According to HSE06, the point defect N_O in MgO (magnesia) (charge +1, spin 1, about D3d symmetry, nucleus: O with 6 Mg at 2.08 to 2.11 Å, 2.98 Å from the atom with the most spin, mean of 6 alike) has a ¹⁷O principal hyperfine coupling constant (smallest in magnitude) of 1.38 MHz, a principal component of A(¹⁷O) with the second-largest magnitude of 1.41 MHz, a ¹⁷O principal hyperfine coupling constant (largest in magnitude) of -2.53 MHz and a core contribution to the ¹⁷O Fermi contact term of 0.83 MHz. At the HSE06 level, F on O's site next to a vacancy of Zn in wurtzite ZnO in P63mc (charge 0, spin 1/2, about C1 symmetry, nucleus: O with 4 Zn at 1.96 to 1.99 Å, 3.02 Å from the atom with the most spin) shows a ¹⁷O principal hyperfine coupling constant (smallest in magnitude) of 1.85 MHz, a principal component of A(¹⁷O) with the second-largest magnitude of 1.93 MHz, a ¹⁷O principal hyperfine coupling constant (largest in magnitude) of -14.4 MHz and a core contribution to the ¹⁷O Fermi contact term of 4.49 MHz.